Within HSE, a complex of B substituting for Si and Al substituting for Si (B_Si–Al_Si) in 3C-SiC (in its lowest form at each charge) (remark: not checked against measurements) is found to have a relaxation volume ΔV_rel of the -1 charge state, Fermi energy at the valence band edge of -2.6 Å3, a relaxation volume for q = -1, EF at the CBM of -2.2 Å3, a lowest (most negative or least positive) strain derivative of the formation energy among defect orientations, (001) biaxial tension, charge state -1, Fermi level at the valence band maximum of 47 meV/%, a (dE_f/dε_∥)_max over orientations, (001) biaxial strain, tension positive, q = -1, EF = E_VBM of 56 meV/%, a dE_f/dε for uniaxial stress ∥ [110] (ε > 0 in tension, q = -1, EF = E_VBM, min. over orientations) of 9 meV/% and a maximum strain derivative of the defect formation energy over orientations, uniaxial tension along [110], charge state -1, Fermi level at the VBM of 50 meV/%.
Sn at an interstitial site (Sn_i) in cubic Sc2O3 (Ia-3) (in the lowest form on its migration path) was studied in GGA-PBEsol (remark: a rival form or path lies close; not checked against measurements), where its relaxation volume ΔV_rel of the +4 charge state, Fermi energy at the valence band edge equals 16.6 Å3 and its relaxation volume for q = +4, EF at the CBM equals 20.5 Å3.